DFT results

crystal & space group & system & method & remark & result \\
\hline
RbAgHgSe2 (rubidium silver mercury selenide) & C2/m & (010)-oriented surface, 8.8 Å thin film & LDA & doubtful: it includes the strain energy of another functional's geometry & surface energy 0.41 J/m2 \\
BaIn2O4 (barium indium oxide) & I4_1/amd & P atom occupying an O lattice site (PO), substitution level 1/16 & r2SCAN & - & net spin moment of the cell 0.999 μB; largest spin moment on one atom 0.319 μB \\
Ni7PdCu2Ag2 & P1 & - & MACE-MPA-0 (machine-learned potential) & - & transverse speed of sound in a polycrystal 2.445 km/s; elastic Debye temperature 350.6 K \\
In3BiTe (indium bismuth telluride) & P2_1/m & (010)-oriented surface, 9.4 Å thin film & vdW-DF-cx & doubtful & work function 3.73 eV \\
PtSnS (platinum tin sulfide) & Pca2_1 & (100)-oriented surface, 6.1 Å thin film & HSE12 & - & electron affinity 4.38 eV \\
Sr7H12Cl2 & P-6 & Na atom occupying a Sr lattice site (NaSr) (3-fold site), substitution level 1/14 & LDA & doubtful: it includes the strain energy of another functional's geometry & substitution energy 3.63 eV \\
CdO (cadmium oxide) & I4/m & (100)-oriented surface, 9.0 Å thin film & PBEsol & - & ionization potential 5.07 eV \\
Mg2Sc2Pt3 & R-3m & neutral Pt-on-Sc antisite, 49-atom cell & r2SCAN & - & density of states within about 0.4 eV of the Fermi level 0.441 states/eV per atom \\
intermetallic Ba2Au3Cu & Fmmm & neutral Ba vacancy (VBa) (next to 10 Au and 2 Cu), 36-atom cell, chemical potentials of the pure elements & PET-OMAD-S (machine-learned potential) & - & formation energy 3.15 eV \\
IrNiSe4 & C2/m & Te substituting for Se (next to 2 Ir and 1 Ni), 1 in 24 & rev-vdW-DF2 & - & density of states within about 0.4 eV of the Fermi level 0.468 states/eV per atom \\
InSbTe2S & Cm & - & SCAN+rVV10 & - & volume 29.6 Å³/atom \\
beta-Y2Si2O7 & C2/m & Pt atom occupying a Si lattice site (PtSi), substitution level 1/6 & PBEsol & - & substitution energy 10.24 eV \\
LaPdGe2Si & I4mm & (100)-oriented surface, 11.1 Å thin film & r2SCAN+D3(BJ)-ATM & - & density of states within about 0.2 eV of the Fermi level 0.380 states/eV per atom \\
Zr2Ta3Si4 (zirconium tantalum silicide) & P2_1/c & (010)-oriented surface, 10.2 Å thin film & r2SCAN+SOC & doubtful: it includes the strain energy of another functional's geometry & surface energy 2.64 J/m2 \\
Al2BP2As & I-4m2 & (100) surface, 9.1 Å film & mBEEF & doubtful: it includes the strain energy of another functional's geometry & surface energy 0.80 J/m2 \\
ScAl5N6 (scandium aluminum nitride) & P-4m2 & neutral H at an interstitial site (H_i), 48 atoms per supercell & HSE06 & - & computed widest gap near the Fermi level 3.258 eV; computed gap between filled and empty levels 0.000 eV \\